When Sc3MoB7 (Cmcm) is calculated with r2SCAN, the volume is 10 Å³/atom.
We ran r2SCAN on Nb4Mo (I4/m) and found that its formation energy is -0.1 eV per atom.
We ran r2SCAN+U on Ca3Fe3SbSi2O14 (P321) and found that its hole effective density of states (Nv) at 300 K is 5.9e+20 per cm³, its splitting between the top valence band and the next same-spin band is 0.01 eV and its energy distance to the opposite-spin VBM is 0.16 eV.
We ran HSE06 on MgAs4 (P21/c) and found that its calculated min. direct gap is 0.89 eV and its calculated Eg (with SOC) is 0.67 eV.
We ran r2SCAN on Ba2MgPd3Sn4 (P-4m2) and found that its volume is 25 Å³/atom.
We ran HSE06 on Ba6Ag2S (P21/c) and found that its calculated bandgap energy is 0.0 eV.
We ran r2SCAN on LuSc2Pd4Si4 (Immm) and found that its abs. cross section per particle volume (small sphere in water, 400–700 nm) is 13 μm²/μm³ and its abs. cross section per particle volume (small sphere in water, 700–1350 nm) is 4.9 μm²/μm³.
When ScNiRhPd (Pmmm) is calculated with r2SCAN, the palladium 4d occupation number per atom is 9.3 and the occupied Pd 4d band center relative to the Fermi level is -3.41 eV.
When BaZn12 (I4/mmm) is calculated with r2SCAN, the average net Bader charge per Ba atom is 1.09 e and the average net Bader charge per Zn atom is -0.09 e.
We ran r2SCAN+rVV10 on LiAgPb2Br6 (R3) and found that its CBM effective mass is 1.50 m_e.
When Rb2SnH4 (P21/m) is calculated with HSE06, the calculated bandgap energy is 2.8 eV.
When Sr2P2Se6 (P21/c) is calculated with r2SCAN+rVV10, the average net Bader charge per Sr atom is 1.54 e, the average net Bader charge per P atom is 0.41 e and the average net Bader charge per Se atom is -0.65 e.
When Au2TaAl (P4mm) is calculated with r2SCAN, the compression modulus is 166 GPa.
When orthorhombic dimanganese boride is calculated with r2SCAN, the unscreened plasma frequency is 1.42 eV, the square root of the mean-square Fermi velocity is 1.82 ×10⁵ m/s, the product of electrical resistivity ρ and carrier mean free path λ is 50.8 ×10⁻¹⁶ Ω m², the ωp,min is 0.84 eV, the maximum plasma energy ħω_p is 1.78 eV and the figure of merit ρλ along the optimal transport axis is 34.8 ×10⁻¹⁶ Ω m².
We ran r2SCAN on Ta5Ru6Ge (Immm) and found that its absorptive part ε2 of the interband dielectric function averaged from 800 to 2500 nm is 30.
We ran r2SCAN on LaZnSn (P63/mmc) and found that its C11 is 133 GPa, its C12 is 35.2 GPa, its C13 is 41.7 GPa, its C33 is 82.0 GPa and its C44 is 52.9 GPa.
When MnRu3Al2 (Cmmm) is calculated with r2SCAN, the interband imaginary permittivity ε″ at 0.5 eV is 45, the interband imaginary permittivity ε″ at 0.75 eV is 49, the interband imaginary permittivity ε″ at 1 eV is 41, the interband imaginary permittivity ε″ at 1.25 eV is 45, the interband imaginary permittivity ε″ at 1.5 eV is 22 and the interband imaginary permittivity ε″ at 2 eV is 16.
We ran r2SCAN+rVV10 shifted to the HSE06 gap on Cs2Ca2InCl7 (I4/mmm) and found that its optical absorption edge at 1 μm⁻¹ (direct transitions only) is 5.37 eV, its calculated onset energy in excess of the band gap Eg is 0.09 eV, its optical absorption edge at 10 μm⁻¹ (direct transitions only) is 5.51 eV, its absorption coefficient at 589 nm from direct transitions is 0.00 per μm and its theoretical maximum power conversion efficiency of a 0.5 μm thick solar cell from direct absorption is 0.0 %.
We ran r2SCAN on Ba4PdGa3 (Pmm2) and found that its closest Pd–Ga contact distance is 2.52 angstrom, its nearest-neighbour Ga–Ga distance is 2.58 angstrom, its closest Ba–Ga contact distance is 3.40 angstrom and its closest Ba–Pd contact distance is 3.41 angstrom.
We ran r2SCAN+rVV10 on Pb2(HF2)F3 (Cmcm) and found that its effective electron mass in the c direction is 0.43 m_e, its electron effective mass along the b axis is 1.2 m_e and its me*[100] is 2.2 m_e.
When C16H24O6 (P-1) is calculated with r2SCAN+rVV10 shifted to the HSE06 gap, the n(0) is 1.65, the high-frequency dielectric constant is 2.73, the RI at 589 nm is 1.68, the long-wavelength birefringence is 0.251, the Δn(589 nm) is 0.290 and the Abbe value is 32.
When FrInH4 (I41/amd) is calculated with r2SCAN, the closest In–H contact distance is 1.77 angstrom and the closest Fr–H contact distance is 3.16 angstrom.
We ran r2SCAN shifted to the HSE06 gap on CdRhF5 (C2/c) and found that its n(0) is 1.67, its high-frequency dielectric constant is 2.79, its RI at 589 nm is 1.70, its long-wavelength birefringence is 0.043, its Δn(589 nm) is 0.067 and its Abbe value is 26.
We ran r2SCAN on La4GaSnO (Cmcm) and found that its oxygen 2p occupation number per atom is 4.7 and its occupied O 2p band center relative to the Fermi level is -5.40 eV.
We ran r2SCAN+U on CeCr(PO4)2 (P-3) and found that its splitting between the top valence band and the next same-spin band is 1.86 eV and its energy distance to the opposite-spin VBM is 1.05 eV.
When CaFe3F9 (P21/m) is calculated with r2SCAN+U, the EFG tensor eigenvalue Vzz for Ca is -0.98 ×10²¹ V/m², the η of the EFG at Ca is 0.31, the Ca quadrupolar coupling magnitude is 0.965 MHz and the highest pure quadrupole resonance frequency of calcium is 0.205 MHz.
We ran r2SCAN on Pd5CuAu4 (P4/mmm) and found that its ρλ figure of merit along the worst transport axis is 14.7 ×10⁻¹⁶ Ω m².
When V11Mo (Immm) is calculated with r2SCAN, the volume is 14 Å³/atom.
When Cs2SrU3S8 (R3m) is calculated with HSE06, the calculated min. direct gap is 2.57 eV.
We ran r2SCAN+rVV10 on Ba2Ce3S8 (C2/m) and found that its energy separation ΔE to the next valence band is 0.01 eV.
When BaAu2SnGe (P4/nmm) is calculated with r2SCAN, the closest Au–Ge contact distance is 2.59 angstrom, the closest Au–Sn contact distance is 2.86 angstrom and the closest Ba–Au contact distance is 3.50 angstrom.
When BiZr4N2S (P-6m2) is calculated with r2SCAN, the closest Zr–N contact distance is 2.30 angstrom, the closest Zr–S contact distance is 2.69 angstrom and the closest Bi–Zr contact distance is 3.05 angstrom.